Calculated properties

## CaZrGeO5 (space group P-1), Lu substituting for Zr (site 2 of 2), 1 in 4
r²SCANh results
theoretical largest energy gap near the Fermi level: 4.519 eV
net spin magnetic moment per cell: 1 μB
largest single-site spin moment (m_max): 0.338 μB

## IrZrAs (space group Imm2), (100) surface, slab thickness = 6.2 Å
vdW-DF-cx results
mean density of states in a window of roughly ±0.2 eV centred on EF: 0.451 states/eV per atom

## Ga2PdIrLa (space group P4/nmm), (100) surface, slab thickness = 8.5 Å
r²SCAN+SOC results
work function Φ: 3.8 eV

## TiHfF6 (space group Fm-3m), oxygen at the fluorine position, 4.17% O-doped
DFT-r2SCAN results
net spin magnetic moment per cell: 7 μB
largest single-site spin moment (m_max): 1.397 μB

## GaNi3Pt4 (space group I4/mmm), (100) surface, slab thickness = 9.6 Å
DFT-r2SCAN results
remark: doubtful
work function Φ: 5.0 eV

## MoYN3 (space group C2/c)
N12 results
theoretical VBM–CBM gap: 2.0 eV

## SnAu4PdAs2 (space group Immm)
PET-MAD-S 1.6 (machine-learned potential) results
VRH shear modulus G: 7.46 GPa
VRH Young's modulus: 21.88 GPa
maximum zone-centre vibrational frequency of the computational cell: 175.4 cm-1
Poisson's ratio from the Hill-averaged bulk and shear moduli: 0.466
longitudinal sound velocity vl (polycrystalline): 3.068 km/s
isotropic aggregate VS: 0.774 km/s

## Mo2Ta (space group P4/mmm), (110) surface, slab thickness = 4.5 Å
r²SCAN+SOC results
mean density of states in a window of roughly ±0.2 eV centred on EF: 1.124 states/eV per atom

## Pt2MoSi3 (space group Pmc21), cobalt at the platinum position (10-fold site), 1/8 substitution
DFT-HSE06 results
substitution energy E_sub: 1.2 eV

## Cu2NiCo (space group P-6m2), (11-20) surface, slab thickness = 6.2 Å
DFT-r2SCAN results
net magnetization: 0.6 Bohr magnetons per atom

## CrB-type ScSi, sodium at the scandium position, 1/14 substitution
DFT-PBEsol results
mean density of states in a window of roughly ±0.4 eV centred on EF: 0.520 states/eV per atom

## InCuTe2 (space group Pmn21), magnesium at the copper position, 1/8 substitution
DFT-HSE06 results
theoretical largest energy gap near the Fermi level: 0.397 eV
theoretical occupied-unoccupied gap: 0.000 eV
experiment: undoped InCuTe2 (chalcopyrite, I-42d): band gap = 0.95 eV (298 K)

## RhSr6Sb2 (space group P-62m), (10-10) surface, slab thickness = 7.5 Å
DFT-r2SCAN results
⟨dNN⟩: 3.219 angstrom
film thickness t from the outermost nuclear positions: 6.517 angstrom
minimum interatomic distance: 3.153 angstrom

## In2AlRhY3Ge2 (space group Ama2)
r²SCAN+rVV10 results
mean density of states in a window of roughly ±0.4 eV centred on EF: 0.300 states/eV per atom

## Al2Pd (space group Fm-3m), (110) surface, slab thickness = 10.4 Å
DFT-PBEsol results
surface energy σ: 1.4 J/m2

## Ni6Ir2Mn (space group P-1), (010) surface, slab thickness = 8.5 Å
DFT-HSE06 results
remark: not the ground state; doubtful: it includes the strain energy of another functional's geometry
surface energy σ: 2.1 J/m2